{"formula": "GaS", "sg": "R-3m", "case": "Zn substituting for S, 1 in 14", "xc": "DFT-HSE06", "remark": "doubtful: it includes the strain energy of another functional's geometry", "energy of substitution [eV]": 4.53}
{"formula": "Rb2KVOF5", "sg": "I4mm", "case": "sodium-on-rubidium substitution, on 1 of 6 sublattice sites", "xc": "DFT-HSE06", "theoretical ε(lowest unoccupied) − ε(highest occupied) [eV]": 3.812, "net spin magnetization integrated over the cell [μB]": 3, "maximum spin magnetic moment on a single atom [μB]": 1.045}
{"formula": "CoTeS", "sg": "P3m1", "case": "atomically thin sheet, number of layers: 4", "xc": "r2SCAN+rVV10", "remark": "doubtful", "electron work function [eV]": 4.70}
{"formula": "ordered HfAs0.5P0.5", "sg": "R3m", "case": "zirconium-on-hafnium substitution (site 2 of 2), on 1 of 26 sublattice sites", "xc": "DFT-r2SCAN", "energy of substitution [eV]": -0.38}
{"formula": "PbNbO3", "sg": "Pm-3m", "case": "indium-on-lead substitution, 25% In doping", "xc": "DFT-r2SCAN", "lattice constant a [angstrom]": 4.053, "⟨dNN⟩ (dopant site, 12-fold coordination) [angstrom]": 2.912, "atomic volume change ΔΩ/Ω0 [%]": -0.401}
{"formula": "Ba2Ag", "sg": "P31m", "case": "neutral barium vacancy (11-fold site), 27 atoms per supercell", "xc": "HSEsol", "average DOS within approximately ±0.4 eV of the Fermi level [states/eV per atom]": 0.890}
{"formula": "LiAg3Ru2O6", "sg": "C2/m", "case": "(010) surface plane, slab thickness = 13.3 Å", "xc": "BEEF-vdW", "remark": "doubtful: the cells may be in different spin or electronic states, so their differences needn't come from the stated change", "average DOS within approximately ±0.2 eV of the Fermi level [states/eV per atom]": 0.494, "near-EF spin polarization [%]": -35.16}
{"formula": "Li3NpO4", "sg": "Fmmm", "case": "calcium-on-lithium substitution (site 1 of 3), on 1 of 12 sublattice sites", "xc": "HISS", "theoretical largest Eg near the Fermi energy [eV]": 1.559, "theoretical ε(lowest unoccupied) − ε(highest occupied) [eV]": 1.559, "net spin magnetization integrated over the cell [μB]": 9, "maximum spin magnetic moment on a single atom [μB]": 2.345}
{"formula": "K3NiO2", "sg": "P4_2/mnm", "case": "(100) surface plane, slab thickness = 12.0 Å", "xc": "DFT-HSE06", "remark": "doubtful", "theoretical energy band gap [eV]": 1.10}
{"formula": "Sc4CdZnO8", "sg": "F-43m", "case": "neutral Zn-on-Sc antisite, 28-atom cell", "xc": "DFT-PBEsol", "net spin magnetization integrated over the cell [μB]": 1, "maximum spin magnetic moment on a single atom [μB]": 0.138}
{"formula": "Cs2SrZn2Se4", "sg": "C2/m", "xc": "DFT-HSE06", "theoretical energy band gap [eV]": 2.78}
{"formula": "2H-WTe2", "case": "zinc-on-tungsten substitution, on 1 of 8 sublattice sites", "xc": "rVV10", "remark": "doubtful", "energy of substitution [eV]": 1.99}
{"formula": "RuWO5", "sg": "Pmma", "case": "(110) surface plane, slab thickness = 4.0 Å", "xc": "DFT-HSE06", "electron work function [eV]": 5.51}
{"formula": "ScHfTe4", "sg": "P2/m", "case": "atomically thin sheet, number of layers: 3", "xc": "vdW-DF-cx", "average DOS within approximately ±0.2 eV of the Fermi level [states/eV per atom]": 0.367}
{"formula": "Nb3Ru4Al", "sg": "P4/mmm", "case": "(110) surface plane, slab thickness = 8.7 Å", "xc": "HISS", "remark": "doubtful: it includes the strain energy of another functional's geometry", "surface energy σ [J m⁻²]": 2.48}
{"formula": "Y2V2O7", "sg": "C2/m", "case": "(110) surface plane, slab thickness = 10.7 Å", "xc": "r2SCAN+D3(BJ)", "maximum spin magnetic moment on a single atom [μB]": 1.284}